Simulation summary

Al3Ti on top of a-HfO2 was studied in r2SCAN with HSE06 band edges (remark: a learned potential made the glass; doubtful), where its Φ_Bp equals 4.37 eV.